First-principles data

Compound & Symmetry & System & Functional & Remark & Voronoi spin population of the atom [electrons] \\
\hline
monoclinic HfO2 & P21/c & Ta on Hf's site, charge 0, spin 1/2, about C1 symmetry, nucleus: Hf with 7 O at 2.05 to 2.25 Å, 3.44 Å from the atom with the most spin & PBEsol on HSE06 geometries & - & 0.021 \\
diamond cubic silicon & - & Pt interstitial, charge +1, spin 1/2, about C2h symmetry, nucleus: Si with 4 Si at 2.36 to 2.37 Å, 5.96 Å from the atom with the most spin, mean of 4 alike & r²SCAN on HSE06 geometries & probably depends on the cell's size & 0.012 \\
4H-silicon carbide & - & Co incorporated on the Si sublattice, 4H polytype, charge -2, spin 3/2, on the hexagonal site of Si, about C3v symmetry, nucleus: Si with 4 C at 1.82 to 1.91 Å, 3.07 Å from the atom with the most spin, mean of 6 alike & DD-PBE0 on HSE06 geometries & - & 0.017 \\
α-quartz silicon dioxide & P3_221 & P incorporated on the Si sublattice next to Mg incorporated on the Si sublattice, charge 0, spin 1/2, about C1 symmetry, nucleus: Si with 4 O at 1.58 to 1.64 Å, 4.02 Å from the atom with the most spin & PBEsol on HSE06 geometries & HSE06, which gave the structure, may spread the hole too far & 0.001 \\